DFT results

| compound | space group | case | theory | remark | result |
|---|---|---|---|---|---|
| TaNbGe | Pnma | (001) slab, 4.2-Å-thick slab | r2SCAN+SOC | - | density of electronic states g(E) within roughly 0.2 eV on either side of the Fermi level 0.517 states/eV per atom |
| SrCa2Al | - | film with its surfaces parallel to the (110) planes, ≈8-Å-thick layer with the outermost Ca substituted by La, indices in the ordered crystal's lattice basis | HSE06 hybrid DFT | - | density of electronic states g(E) within roughly 0.2 eV on either side of the Fermi level 0.885 states/eV per atom |
| HfTiN2 | P63/mmc | (11-20) slab, 4.6-Å-thick slab | r2SCAN+SOC | - | density of electronic states g(E) within roughly 0.2 eV on either side of the Fermi level 0.555 states/eV per atom |
| MnCo4Al5 | P4/mmm | - | HSE06 hybrid DFT | - | density of electronic states g(E) within roughly 0.2 eV on either side of the Fermi level 0.341 states/eV per atom; spin polarization around the Fermi energy -3.94 %; largest atomic spin magnetic moment 3.501 μ_B |
| CuInSn | - | film with its surfaces parallel to the (101) planes, approximately 11 Å thick, {111} in cubic notation, with palladium replacing the outermost indium | r2SCAN meta-GGA | doubtful | density of electronic states g(E) within roughly 0.2 eV on either side of the Fermi level 0.390 states/eV per atom |
| MnPd2Sn | Fm-3m | (110) surface, 4.5 Å film | r2SCAN meta-GGA | - | density of electronic states g(E) within roughly 0.2 eV on either side of the Fermi level 0.524 states/eV per atom; spin polarization around the Fermi energy 2.35 %; largest atomic spin magnetic moment 4.416 μ_B |
| MgCu2In | - | (110) film, about 11 Å thick, with Zn for the outermost Cu | BEEF-vdW | doubtful | density of electronic states g(E) within roughly 0.2 eV on either side of the Fermi level 0.314 states/eV per atom |
| SrCa8Pd6 | R-3 | (11-20) surface, 8.6 Å film | HSE06 hybrid DFT | - | density of electronic states g(E) within roughly 0.2 eV on either side of the Fermi level 0.241 states/eV per atom |
| Ti6CuGa2 | P-62m | (10-10) slab, 12.6-Å-thick slab | HSEsol | - | density of electronic states g(E) within roughly 0.2 eV on either side of the Fermi level 0.753 states/eV per atom |
| SrMgAg | Pnma | (100) slab, 7.7-Å-thick slab | GGA-PBEsol | doubtful | density of electronic states g(E) within roughly 0.2 eV on either side of the Fermi level 0.614 states/eV per atom |
| V3W2Mo3 | Immm | (010) slab, 8.7-Å-thick slab | GGA-PBEsol | - | density of electronic states g(E) within roughly 0.2 eV on either side of the Fermi level 0.762 states/eV per atom |
| NbRu2RhAl2 | P4mm | (110) slab, 6.5-Å-thick slab | GGA-PBEsol | - | density of electronic states g(E) within roughly 0.2 eV on either side of the Fermi level 0.771 states/eV per atom |